Computed values

MgGeN$_{2}$ [Cm, No. 8] by PBEsol+D3 => electron band mass 0.22 m0
Fe2CoAl2Ga2 [Fmmm], -4.5% biaxial strain in the (001) plane by PBEsol+DMFT => calculated bandgap energy 0.00 eV
Mo$_{3}$PtB$_{4}$ [Pmmm, No. 47], +1% uniaxial strain along [100] by DFT (PBEsol) => power reflection coefficient at 589 nm 58.74 %, index of refraction n for 589 nm light 3.120, extinction coefficient at 589 nm 3.643, index of refraction n for 193 nm light 1.978, extinction coefficient at 193 nm 2.162
NaLiRaSnS$_{4}$ [I$\bar{4}$, No. 82] by PET-MAD-S 1.6 (machine-learned potential) => formation energy from the elements -1.41 eV/atom
LaAsO$_{4}$ [I4$_{1}$/amd, No. 141], -1% biaxial strain in the (001) plane by hybrid DFT (HSE06) => calculated direct gap E$_{g}$,dir 6.150 eV, elastic strain energy 1.913 meV atom⁻¹, mean in-plane stress σ$_{∥}$ (positive = tensile) -1.837 GPa
NbMoAs$_{4}$ [P2/m, No. 10], +2.25% shear strain between [010] and [001] by OFR2 => DOS within ~0.4 eV of E$_{F}$ 0.361 states/eV per atom
La$_{2}$NiTiO$_{6}$ [R$\bar{3}$, No. 148] by DFT (PBEsol) (remark: not the ground state; doubtful) => electron band mass 1.01 m0
HfSn$_{5}$N$_{8}$ [R$\bar{3}$m, No. 166] by DFT (r2SCAN) => volume 13.2 Å³/atom